crystal; space group; functional; largest spin moment within a sphere [μB]
Rb2AgVBr6; C2/m; r²SCAN+U+rVV10; 1.87
Mn2NbTe3; P21/m, #11; r²SCAN+rVV10; 4.11
FeRu4Al5; P4/mmm, #123; DFT (r2SCAN); 2.50
RaCuO2; Cmcm, #63; r²SCAN+U; 0.54
FeRu6Al5; Immm; DFT (r2SCAN); 2.91
SrMnO2Br; Cmcm, #63; r²SCAN+U; 3.22
K2Cu2PaTe4; C2/m, #12; r²SCAN+rVV10; 1.07
KBa4U3O12; Im-3m, #229; r²SCAN+U; 0.82